compound	symmetry	experimental value	method	result
w-BN	P63mc	density = 3.48 g/cm³ (wurtzite, 300 K); BN (phase not stated): cohesive energy = 6.68 eV per atom (bulk 3D crystal)	DFT-r2SCAN	mass per unit volume 3.49 g/cm³; formation energy with respect to competing phases 78 meV per atom; cohesive energy (E$_{coh}$) 6.79 eV/atom
YCuZnAsP	P3m1	-	DFT-r2SCAN	ΔH$_f$ -0.84 eV/atom